First-principles data

| Formula | Space group | Theory | Formation energy [eV/atom] | measured |
|---|---|---|---|---|
| Tl2Mn(PO4)2(OH)2 | P21/c | r²SCAN+U | -1.8 | - |
| Cr3S4 | I4_1/amd | r²SCAN | -1.0 | Cr3S4 (brezinaite, C2/m): formation enthalpy -599.2 kJ/mol (298.15 K) |